{"compound": "Cu2HgGeSe2S2", "space_group": "C2, No. 5", "method": "DFT-r2SCAN", "rms displacement at 298 K (Cu, a) [Å]": 0.134, "rms displacement at 298 K (Cu, b) [Å]": 0.131, "rms displacement at 298 K (Cu, c) [Å]": 0.132, "rms displacement at 298 K (Hg, a) [Å]": 0.147, "rms displacement at 298 K (Hg, b) [Å]": 0.143, "rms displacement at 298 K (Hg, c) [Å]": 0.143}
{"compound": "BaNiNpO6", "space_group": "C2, No. 5", "method": "r2SCAN+U", "rms displacement at 298 K (Ba, a) [Å]": 0.107, "rms displacement at 298 K (Ba, b) [Å]": 0.113, "rms displacement at 298 K (Ba, c) [Å]": 0.082, "rms displacement at 298 K (Ni, a) [Å]": 0.084, "rms displacement at 298 K (Ni, b) [Å]": 0.075, "rms displacement at 298 K (Ni, c) [Å]": 0.100}
{"compound": "LaIrBr", "space_group": "P-3m1, No. 164", "system": "193Ir Mössbauer spectrum", "method": "r2SCAN+rVV10", "quadrupole splitting (Ir) [mm/s]": 2.55, "field gradient Vzz (Ir) [×10²¹ V/m²]": 16.5, "field gradient's asymmetry (Ir)": 0.00}
{"compound": "Ca2LaPd", "space_group": "Cmcm, No. 63", "method": "DFT-r2SCAN", "field gradient Vzz (Ca) [×10²¹ V/m²]": -1.08, "field gradient's asymmetry (Ca)": 0.68, "quadrupole coupling size (Ca) [MHz]": 1.06, "highest NQR line (Ca) [MHz]": 0.217, "field gradient Vzz (La) [×10²¹ V/m²]": 1.21, "field gradient's asymmetry (La)": 0.09}
{"compound": "CoP2O7", "space_group": "P21", "method": "DFT-HSE06", "computed least direct gap [eV]": 2.44}
{"compound": "Ag2AuZn8", "space_group": "C2/m, No. 12", "system": "197Au Mössbauer spectrum", "method": "DFT-r2SCAN", "quadrupole splitting (Au) [mm/s]": 2.84, "field gradient Vzz (Au) [×10²¹ V/m²]": 25.8, "field gradient's asymmetry (Au)": 0.49}
{"compound": "1L-MgAl2Se4/1L-SnS", "method": "r2SCAN+rVV10", "interface dipole [eV]": -0.143}
{"compound": "C49 ZrSi2 (010)/rhombohedral BaGeF6 (10-10) junction", "method": "r2SCAN+rVV10", "interface dipole [eV]": 1.29}